Simulation summary

We ran SCAN on OsInO4 [P21/c] and found that its density of states within about 0.4 eV of the Fermi energy is 0.275 states/eV per atom, its degree of spin polarisation around E_F is 5.22 % and its maximum atom-resolved spin moment is 1.764 Bohr magnetons.
When V_{Yb}^{0} in YbNi4Au [F-43m] (24-site supercell) is calculated with AM05 (remark: 4f moments left out), the density of states within about 0.4 eV of the Fermi energy is 1.490 states/eV per atom and the maximum atom-resolved spin moment is 0.000 Bohr magnetons.
When a neutral Sc-on-Te antisite (site 2 of 2) in Sc6Te3SeS2 [C2/m] (36-atom cell) is calculated with PBEsol, the density of states within about 0.4 eV of the Fermi energy is 0.614 states/eV per atom.
When Bi_{Te}^{0} (site 1 of 2) in Y4BiTe3 [I4/mmm] (40-site supercell) is calculated with r2SCAN+SOC (remark: doubtful: the average over energy may be far from the value at the Fermi level itself, and can even change the other way), the density of states within about 0.4 eV of the Fermi energy is 0.488 states/eV per atom.
We ran PBEsol on a neutral O interstitial in PuO2 [Fm-3m] (24-atom cell) (remark: doubtful) and found that its density of states within about 0.4 eV of the Fermi energy is 1.132 states/eV per atom and its degree of spin polarisation around E_F is 100 %.
When V_{Ir}^{0} (next to 3 Ca and 6 Sn) in CaIrSn [P31m] (27-site supercell) is calculated with PBEsol, the density of states within about 0.4 eV of the Fermi energy is 0.571 states/eV per atom.
When H_{O} (6-fold site) in SrCu2O3 [Pmmn] (substituted fraction x = 1/24) is calculated with PBEsol, the density of states within about 0.4 eV of the Fermi energy is 0.309 states/eV per atom.
We ran r2SCAN+D3(BJ) on v_{Hf}^{0} (site 3 of 3) in Hf3VS8 [P2/m] (24-site supercell) and found that its density of states within about 0.4 eV of the Fermi energy is 0.249 states/eV per atom, its degree of spin polarisation around E_F is -54.51 %, its M_tot per cell is 1.983 Bohr magnetons and its maximum atom-resolved spin moment is 0.654 Bohr magnetons.
We ran LDA (VWN) on Sb_{Fe} in L12 FePd3 (Sb doping level: 25%) and found that its density of states within about 0.4 eV of the Fermi energy is 1.008 states/eV per atom, its degree of spin polarisation around E_F is -46.87 %, its M_tot per cell is 12.5 Bohr magnetons and its maximum atom-resolved spin moment is 3.251 Bohr magnetons.
We ran r2SCAN on V_{Ag}^{0} (site 1 of 2) in AgSbTe2 [P-3m1] (36-site supercell) and found that its density of states within about 0.4 eV of the Fermi energy is 0.501 states/eV per atom.
We ran HSE06 on Ge_{Al} (site 2 of 3) in In3Al3P5Sb [P3m1] (substituted fraction x = 1/12) and found that its density of states within about 0.4 eV of the Fermi energy is 0.067 states/eV per atom.
When Mo_{Nb} in WC-type NbN (substituted fraction x = 1/18) is calculated with LDA, the density of states within about 0.4 eV of the Fermi energy is 0.112 states/eV per atom.
When Co7NiB8 [Pm] is calculated with r2SCAN (remark: doubtful: the average over energy may be far from the value at the Fermi level itself, and can even change the other way), the density of states within about 0.4 eV of the Fermi energy is 0.303 states/eV per atom.
We ran r2SCAN on a neutral Te interstitial in Zr4InTe8 [R-3m] (26-atom cell) and found that its density of states within about 0.4 eV of the Fermi energy is 0.388 states/eV per atom.
We ran HSE06 on ScAl2B6 [P6/mmm] and found that its density of states within about 0.4 eV of the Fermi energy is 0.136 states/eV per atom.
We ran HSE06 on La3Ga4 [Immm] and found that its density of states within about 0.4 eV of the Fermi energy is 0.591 states/eV per atom, its Hill shear modulus is 36.97 GPa, its Hill Young's modulus E_H is 90.96 GPa, its Poisson's ratio from the Hill-averaged bulk and shear moduli is 0.230, its longitudinal acoustic velocity (polycrystalline average) is 4.119 km/s and its isotropic aggregate V_S is 2.438 km/s.
When V_{Si}^{0} (next to 10 Mo) in Mo10Si5P [C2] (32-site supercell) is calculated with PBEsol, the density of states within about 0.4 eV of the Fermi energy is 0.664 states/eV per atom.
When Ir_{i}^{0} in Rh3IrGe4 [Pm] (32-site supercell) is calculated with r2SCAN, the density of states within about 0.4 eV of the Fermi energy is 0.368 states/eV per atom.
When Mn2Fe10Pt2CoNi [Imm2] is calculated with PBEsol, the density of states within about 0.4 eV of the Fermi energy is 0.949 states/eV per atom, the degree of spin polarisation around E_F is -16.67 %, the maximum atom-resolved spin moment is 3.028 Bohr magnetons and the enthalpy of mixing ΔH_mix from the Amm2 end members MnFe5PtCo and MnFe5PtNi is 2.677 meV/atom.
When ZrIr3B4 [P63/m] is calculated with HSE06, the density of states within about 0.4 eV of the Fermi energy is 0.208 states/eV per atom.
We ran PBEsol on Mn2IrCo3Ga2 [P-4m2] and found that its density of states within about 0.4 eV of the Fermi energy is 0.619 states/eV per atom, its degree of spin polarisation around E_F is 63.18 % and its maximum atom-resolved spin moment is 2.784 Bohr magnetons.
We ran HISS on Co substituting for Ir in Ti2IrAl3 [P63/mmc] (1 in 6) and found that its density of states within about 0.4 eV of the Fermi energy is 0.306 states/eV per atom, its degree of spin polarisation around E_F is 10.03 %, its M_tot per cell is 16.5 Bohr magnetons and its maximum atom-resolved spin moment is 1.718 Bohr magnetons.
We ran PBEsol on Ag3BiO4 [P-43n] and found that its density of states within about 0.4 eV of the Fermi energy is 0.416 states/eV per atom, its Hill shear modulus is 7.12 GPa, its Hill Young's modulus E_H is 20.94 GPa, its largest normal-mode wavenumber at the simulation cell's Brillouin-zone center is 424.7 cm⁻¹, its Poisson's ratio from the Hill-averaged bulk and shear moduli is 0.471 and its longitudinal acoustic velocity (polycrystalline average) is 3.868 km/s.
When Hg substituting for Al in YCu2Al3 [P6/mmm] (1 in 18) is calculated with HSE12s, the density of states within about 0.4 eV of the Fermi energy is 0.223 states/eV per atom.